Computed values

With r2SCAN with HSE06 band edges, we obtain for an O self-interstitial in LaV2O9I (Pbcm, orthorhombic) (remark: further charges may be stable) a number of unpaired spins in charge state +4 of 2, a number of unpaired spins in charge state +2 of 0.00, a number of unpaired spins in charge state 0 of 0.00 and a number of unpaired spins in charge state -2 of 0.00.
With r2SCAN with HSE06 band edges, we obtain for Mg on the In site in In2BaO4 (P21/m, monoclinic) (site 2e at 0.84 0.25 0.89) (remark: further charges may be stable) a number of unpaired spins in charge state 0 of 1 and a number of unpaired spins in charge state -1 of 0.00.
With r2SCAN+rVV10 with HSE06 band edges, we obtain for a missing Sc atom in ScPSe3S (P-1, triclinic) a number of unpaired spins in charge state +2 of 1, a number of unpaired spins in charge state +1 of 0.00, a number of unpaired spins in charge state 0 of 1, a number of unpaired spins in charge state -1 of 0.00, a number of unpaired spins in charge state -2 of 1 and a number of unpaired spins in charge state -3 of 0.00.
With r2SCAN with HSE06 band edges, we obtain for Si on the Ga site in paracelsian-type Ga2SrSi2O8 (site 4e at 0.07 0.69 0.05) (remark: further charges may be stable) a number of unpaired spins in charge state +1 of 0.00 and a number of unpaired spins in charge state 0 of 1.
Calculations on a Se self-interstitial in ordered ZnSe0.25S0.75 (R3m, rhombohedral) with r2SCAN with HSE06 band edges yield a number of unpaired spins in charge state +2 of 0.00, a number of unpaired spins in charge state +1 of 1 and a number of unpaired spins in charge state 0 of 0.00.
With r2SCAN with HSE06 band edges, we obtain for Mg on the In site in pyrochlore indium germanate (remark: further charges may be stable) a number of unpaired spins in charge state 0 of 1 and a number of unpaired spins in charge state -1 of 0.00.
With r2SCAN+rVV10 with HSE06 band edges, we obtain for La on the Sr site in B1 strontium sulphide (remark: further charges may be stable) a number of unpaired spins in charge state +1 of 0.00 and a number of unpaired spins in charge state 0 of 1.
Calculations on In on the Li site in ferroelectric LN (R3c, rhombohedral) with r2SCAN with HSE06 band edges (remark: further charges may be stable) yield a number of unpaired spins in charge state +2 of 0.00 and a number of unpaired spins in charge state +1 of 1.
Calculations on B on the Si site in sillimanite (Al2SiO5) with r2SCAN with HSE06 band edges (remark: further charges may be stable) yield a number of unpaired spins in charge state 0 of 1 and a number of unpaired spins in charge state -1 of 0.00.
Calculations on Sr on the Sc site in Sc2SrS4 (Pnma, orthorhombic) (site 4c at 0.06 0.25 0.39) with r2SCAN with HSE06 band edges (remark: further charges may be stable) yield a number of unpaired spins in charge state 0 of 1 and a number of unpaired spins in charge state -1 of 0.00.
With r2SCAN with HSE06 band edges, we obtain for Mn on Ca's site in SrCa4O5 (C2/m) (site 4i at 0.4 0 0.6) a number of unpaired spins in charge state +2 of 3, a number of unpaired spins in charge state +1 of 4 and a number of unpaired spins in charge state 0 of 5.
Calculations on interstitial H in Y3CuO6 (P-1) with r2SCAN with HSE06 band edges yield a number of unpaired spins in charge state +1 of 0.00 and a number of unpaired spins in charge state 0 of 1.